C₁₄H₁₄ClN₃O (space group P1̄)
functional: r²SCAN+rVV10 shifted to the HSE06 gap
long-wavelength refractive index: 1.79
ε_∞: 3.20
optical constant n at 589 nm: 1.84
long-wavelength refractive-index anisotropy: 0.282
birefringence at a wavelength of 589 nm: 0.319
reciprocal dispersive power: 22

1T-TiLiS₂ (space group P3̄m1)
functional: DFT-r2SCAN
real part of the dielectric function at 633 nm: 6.0
imaginary part of the dielectric function at 633 nm: 0.77

Ba-Pd-Ga compound BaPd₂Ga₃ (space group Cmcm)
functional: DFT-r2SCAN
CIE 1976 lightness: 80
CIELAB red-green coordinate a*: -2
b* value: 6
CIELAB chroma C*: 7

Sc-Ti-Ru compound ScTiRu₂ (space group P4/mmm)
functional: DFT-r2SCAN
average QTAIM atomic volume of Sc: 9.8 Å^3
average QTAIM atomic volume of Ti: 9.3 Å^3
average QTAIM atomic volume of Ru: 21.0 Å^3